Simulation summary

Task: estimate the HSE06 result for scandium(III) sulfide (space group #70) (+2.4% biaxial strain parallel to (001)).
Answer: theoretical VBM–CBM gap 2.00 eV
When unstrained Sc2S3 (Fddd) is measured, the band gap is 2.78 eV.

Task: estimate the HSE06 result for aluminum gallium tin sulfide (AlGa3Sn4S4) (space group #6).
Answer: theoretical VBM–CBM gap 0.00 eV